First-principles data

At the HSE06 level, AlBNP (Pmc21) shows a calculated largest spacing between adjacent energy levels near the Fermi level of 1.587 eV and a calculated energy separation between the highest filled and lowest empty states of 1.587 eV.
At the HISS level, a neutral Li interstitial in Ca6GeO8 (Fm-3m) (30-atom cell) shows a calculated largest spacing between adjacent energy levels near the Fermi level of 2.705 eV, a calculated energy separation between the highest filled and lowest empty states of 1.334 eV, a total spin moment per cell of 1 Bohr magnetons and a largest local spin magnetic moment μ_spin of 0.198 Bohr magnetons.
According to HSE06, Ba-site Cs (Cs_Ba) (8-fold site) in Ba₄IrO₆ (R3̄c) (1 out of 16) has a calculated largest spacing between adjacent energy levels near the Fermi level of 1.186 eV, a calculated energy separation between the highest filled and lowest empty states of 0.086 eV, a total spin moment per cell of 5 Bohr magnetons and a largest local spin magnetic moment μ_spin of 0.794 Bohr magnetons.
According to r²SCAN, NiTeO₂ (P1) has a calculated largest spacing between adjacent energy levels near the Fermi level of 0.390 eV and a calculated energy separation between the highest filled and lowest empty states of 0.390 eV.